Computed values

Compound; Case; Functional; Remark; Indium-115 quadrupolar coupling C_Q [MHz]
amorphous InGaZnO4; "In atom (bonded to 5 O; to 6 O without the defect; 2.53 Å from the defect) at an O vacancy (charge +2; the missing O was bonded to 2 In, 1 Ga and 1 Zn; nearest metals Zn at 2.5 Å, In at 2.5 Å, Ga at 2.7 Å, In at 2.8 Å and Zn at 3.1 Å)"; LAK on r2SCAN geometries; "such values missed their lab check, which had only other elements; a learned potential made the glass"; 301